First-principles data

[r²SCAN] AgBi3O6 (P2/m): elastic constant (C11) = 108 GPa, elastic constant (C12) = 71.8 GPa, elastic constant (C13) = 59.2 GPa, elastic constant (C22) = 235 GPa, elastic constant (C23) = 50.8 GPa, elastic constant (C33) = 146 GPa